{"formula": "Mn6ZrGe6", "sg": "P6/mmm", "case": "120-degree spin ordering", "xc": "r²SCAN", "total magnetic moment per atom [μ_B/atom]": 0.00}